| Compound | Symmetry | Case | Method | Remark | Result |
|---|---|---|---|---|---|
| dissociation of adsorbed HCOOH into COOH* and H* on Ru(10-15) carrying 0.6 p-cymene per nm² | - | 1.69 nm² cell, cymene: p-cymene | harmonic transition-state theory on r2SCAN+rVV10//rev-vdW-DF2 | the same calculation in rev-vdW-DF2 missed its lab check on clean surfaces' barriers; the search may have missed a lower arrangement of the layer | log10 of the reverse reaction rate per site in s⁻¹ at unit coverages and 300 °C 3.0 |
| rutile TiO<sub>2</sub> | P4<sub>2</sub>/mnm | Rh replacing Ti (Rh<sub>Ti</sub>), charge 0, spin 1/2, about C2h symmetry, nucleus: O with 1 Rh at 1.95 Å and 2 Ti at 1.98 to 1.99 Å, 1.95 Å from the atom with the most spin, mean of 2 alike | r2SCAN on HSE06 geometries | - | quadrupolar coupling constant χ of oxygen-17 -4.16 MHz; ∫(ρ↑ − ρ↓) dV over the atom's Voronoi cell 0.101 electrons |
| amorphous In-Zn oxide (In:Zn = 1:2) | - | O atom (bonded to 2 In and 1 Zn; 3.83 Å from the defect) at interstitial H (charge -1; as a hydroxyl; nearest metals Zn at 2.5 Å, In at 2.8 Å, Zn at 2.9 Å, Zn at 3.1 Å and In at 3.1 Å) | r2SCAN | such values missed their lab check; a learned potential made the glass; it may ionize in a larger cell; metals trap two of the electrons, and in HSE06 such forms are almost never as stable as charge +1 | ¹⁷O quadrupole coupling C_Q (eQV_zz/h) 2.99 MHz; asymmetry η<sub>Q</sub> of the quadrupole coupling tensor 0.86 |
| aqueous half-reaction [TiOCl(H2O)4]⁺ + e⁻ ⇌ [TiCl(OH)2(H2O)3] | - | - | LC-ωPBE-D3(BJ)/SMD//B3LYP-D4 with no outer waters and a literature proton hydration energy | the same calculation in ωB97M-V/SMD missed its lab check; the method's mean absolute error on like measurements is 0.44 V | E° vs SHE -0.12 V |
| α-Al<sub>2</sub>O<sub>3</sub> | R-3c | C–Mg complex (C<sub>O</sub>–Mg<sub>Al</sub>), charge 0, C1 symmetry, local vibrational mode: the only one | RPBE at r2SCAN's lattice | its lab check passed, but had no case like this | ν<sub>harm</sub> 930 1/cm |
| OH-terminated amorphous SiO<sub>2</sub> (4.1 OH nm⁻²) | - | band of the N-C stretch of CH3 bonded to N (mixed with the N-C stretch of CH2 bonded to C and N; the highest in wavenumber of 3 such; one mode per cell) at the reacting site after the step O-H* + Hf(NEtMe)4 → O-Hf(NEtMe)3* + HNEtMe, cell area 1.5 nm² | rev-vdW-DF2 | one small patch, and a learned potential made the glass; the product may have lower forms | bond length averaged over the stretching bonds 1.451 Å |
| amorphous mixed oxide of indium, gallium and zinc in the atomic proportions 1:1:2 | - | O atom (neighbours Ga at 1.89 Å (which has 4 O), Zn at 1.92 Å (4 O), In at 2.08 Å (5 O)), pristine structure from quench run 5, 1 eV line broadening, absolute energy scale set by the measured peak of ZnO | r2SCAN with a full core hole | such values missed their lab check; a learned potential made the glass | O K-edge onset energy (σ = 0.25 Mb) 531.91 eV; spectral centroid E<sub>c</sub> of the oxygen K-edge absorption in the range 528 to 548 eV 538.60 eV; position of the 1st of 2 absorption peaks at the O K edge 534.6 eV; O K-edge absorption peak energy (2nd of 2 peaks) 537.2 eV |
| Ta<sub>3</sub>N<sub>5</sub> | Cmcm | Ca replacing Ta (Ca<sub>Ta</sub>), Wyckoff position 4c, coordinated by 6 N at an average distance of 2.08 Å | r2SCAN | a lower state may be missing; this charge state isn't settled | Ca local moment for q = 0 (PAW sphere) 0.00 Bohr magnetons |